| crystal | symmetry | case | method | remark | result |
|---|---|---|---|---|---|
| bare Pt(111) | - | one impact of a neutral 6.8 eV Xe atom, incident at 45° from the normal, on a line that passes 1.09 Å from Pt at the top and 1.00 Å from Pt at the top, slab at 0 K, depths below the host's highest atom, negative above it | r²SCAN molecular dynamics | one trajectory, not a mean | projectile depth position (t = 1.3 fs) -4.34 angstrom; projectile depth position (t = 24 fs) -3.83 angstrom; projectile depth position (t = 44.4 fs) -3.37 angstrom; projectile depth position (t = 64.9 fs) -2.91 angstrom; projectile depth position (t = 85.7 fs) -2.46 angstrom; projectile depth position (t = 107.9 fs) -2.05 angstrom |
| dissociative electron ionisation of an isolated RuO2F2 molecule giving neutral RuOF2, O⁺ and 2 outgoing electrons | - | - | B2GP-PLYP-D3(BJ)//ωB97X-D3(BJ) | not checked against measurements | 0 K thermochemical limit for the reaction 17.61 eV |
| 4H-SiC | P63mc | interstitial H, 4H polytype, charge 0, spin 1/2, about C3v symmetry, nucleus: C with 4 Si at 1.88 to 1.91 Å and 1 H at 2.09 Å, 2.09 Å from the atom with the most spin, mean of 3 alike | HSE06 | this charge is never the stable one | ¹³C hyperfine tensor eigenvalue with the smallest absolute value 16.9 MHz; middle principal component of the carbon-13 HFC tensor (ordered by magnitude) 16.9 MHz; largest-magnitude principal value of the ¹³C hyperfine tensor 29.7 MHz; core-polarization contribution to the ¹³C isotropic hyperfine coupling constant -3.46 MHz |
| gaseous TaFCl2⁻ | - | doublet, anion of: dichlorofluorotantalum | ωB97M-V//ωB97X-D3(BJ) | - | relative electronic energy of the quartet state (doublet = 0) 0.25 eV |
| alpha-Si3N4 | - | In incorporated on the Si sublattice, Wyckoff position 6c, coordinated by 4 N at an average distance of 1.74 Å, most favourable growth conditions, Δμ_In = 0 eV and Δμ_Si = -1.6 eV relative to the elemental phases | r²SCAN with HSE06 band edges | not converged with the cell's size; not checked against measurements | defect formation energy of the +1 charge state for EF at the valence band edge 4.07 eV; defect formation energy of the -1 charge state for EF at the valence band edge 5.48 eV; defect formation energy of the -2 charge state for EF at the valence band edge 11.78 eV; defect formation enthalpy with the Fermi energy at midgap 2.41 eV |
| gas-phase ligand exchange Pt(MeCp)(CH3)3 + SiH2Cl2 → Pt(MeCp)(CH3)2Cl + SiH2ClCH3 | - | - | PW6B95-D3(BJ)//ωB97X-D3(BJ) | not checked against measurements; part of the path wasn't followed, so the barrier may be higher | enthalpy of the singlet transition state relative to the separated reactants at 298 K 147.3 kJ/mol |
| tetragonal Pd2Be | I4/mmm, no. 139 | cell and coordinates from the r²SCAN meta-GGA | PBEsol + Boltzmann transport with a constant mean free path | the same calculation in r2SCAN missed its lab check; a component's sign depends on the scattering that is assumed | ordinary Hall effect (OHE) coefficient in a weak a-axis magnetic field at 295 K (negative for electrons) -0.780 ×10⁻¹⁰ m³/C; 295 K low-field ordinary Hall coefficient (B along c, electrons negative, holes positive) 1.50 ×10⁻¹⁰ m³/C; ordinary RH at 295 K (low-field limit, directional average, negative if electron-like) -0.021 ×10⁻¹⁰ m³/C |
| C_B in free-standing monolayer h-BN | - | - | HSE06 | not checked against measurements | formation energy when neutral (from graphite and α-B) 4.44 eV |
| SnH(g) + e⁻ → Sn⁻(g) + H(g) | - | - | r²SCAN-D4//ωB97X-D3(BJ) | not checked against measurements | 0 K thermochemical limit for the reaction 1.17 eV |
| Sn at the Σ3 (110) twist grain boundary in bcc Mo | - | substituting for Mo, 1.19 solute atoms per nm² | r2SCAN | - | nearest-neighbour Sn–Mo spacing (minimum) 2.75 angstrom; net Bader charge of the Sn solute atom -0.23 e; normal expansion relative to the clean grain boundary 0.03 angstrom |
| bare ruthenium(0001) | - | HfI4 adsorbed on a full inhibitor layer of butylphosphonic acid (bound by BuPO3H2 → PC4H10O3* + ½ H2; 5.7 per nm²), less one molecule per cell,, 1.57 nm² periodic slab, gas held at 10 Pa | transition-state theory on optB88-vdW//r²SCAN+rVV10 | not checked against measurements; the reference layer relaxed to a lower form; with estimated vibrations | log10 θ_mol,eq (fractional, non-reactive) at 250 °C -8.5 |
| bare W(110) against amorphous Si3N4 having 4.3 NH2 and 4.3 NH sites per nm² | - | initial uptake of MoOF4 after the inhibitor acetylacetone (enol) (100 Pa; a layer with a one-molecule gap in each cell wherever it stays), precursor supplied at 10 Pa | transition-state theory on rev-vdW-DF2//r²SCAN+rVV10 (no better than guessing on published processes) | this method missed its lab check on sticking probabilities; first steps on ideal surfaces, not a film's selectivity; one patch of a glass that a learned potential made; the slab has a lower form; this approach missed its lab check on selectivity; uptake on W(110) may be too high | lg of the substrate-to-substrate uptake rate ratio, W(110) divided by Si3N4, T = 250 °C 0.0; lg of the substrate-to-substrate uptake rate ratio, W(110) divided by Si3N4, T = 400 °C 0.1; lg of the substrate-to-substrate uptake rate ratio, W(110) divided by Si3N4, T = 550 °C 0.2 |
| the reaction SiHN(CH3)2* → SiN(CH3)2* + H* on Si-terminated MnP-type RhSi(011) (axes b < a < c) | - | - | r²SCAN+rVV10//rev-vdW-DF2 | not checked against measurements | reaction energy with each species adsorbed separately 0.50 eV |
| Pd_3 cluster on monolayer MoS2 | - | lowest-energy structure found, unreacted with the surface | r²SCAN+rVV10 | this method missed its lab check; this method wrongly makes the bulk metal magnetic | energy per metal atom referenced to the bulk phase of the metal 1.62 eV |
| Ti(C2H5)I3 adsorbed on Al-terminated γ-TiAl(110) | - | - | r²SCAN+rVV10//rev-vdW-DF2 | the same calculation in rev-vdW-DF2 missed its lab check; the slab's lower magnetic state isn't used | E_f (vs. Ti(s), CH4(g), HI(g), H2(g)) -4.61 eV |
| amorphous SiO2 with 4.1 OH/nm² | - | WCl5 adsorbed on a full inhibitor layer of (dimethylamino)trimethylsilane (bound by SiMe3(NMe2) + H* → SiC3H9* + C2H7N; 2.8 per nm²), less one molecule per cell,, cell footprint 1.45 nm² | transition-state theory on HSE06-D3(BJ)//r²SCAN+rVV10 | not checked against measurements; one patch of a glass that a learned potential made; the slab has a lower form; with estimated vibrations | Arrhenius activation energy of molecular desorption at 400 °C 0.91 eV; log10 of the molecular desorption rate constant in s⁻¹ at 250 °C 8.5; log10 of the molecular desorption rate constant in s⁻¹ at 400 °C 10.5; log10 of the molecular desorption rate constant in s⁻¹ at 550 °C 11.7 |